Simulation summary

r2SCAN+U gives cubic Mg1 Np1 O6 Ra2 (Fm-3m, cubic) a NN Np–O separation of 2.08 angstrom, a NN Mg–O separation of 2.16 angstrom and a NN Ra–O separation of 3.00 angstrom.
r2SCAN+rVV10 predicts that monoclinic Na1 Rb3 S6 U2 (C2/m, monoclinic) has a NN U–S separation of 2.72 angstrom, a NN Na–S separation of 2.92 angstrom and a NN Rb–S separation of 3.21 angstrom.
DFT (r2SCAN) gives tetragonal La4 Ni1 (I4/m, tetragonal) a NN La–Ni separation of 3.04 angstrom.
DFT (r2SCAN) predicts that TiRh4Zn2Si (P4/mmm) has a NN Rh–Si separation of 2.54 angstrom, a NN Rh–Zn separation of 2.54 angstrom and a NN Ti–Rh separation of 2.63 angstrom.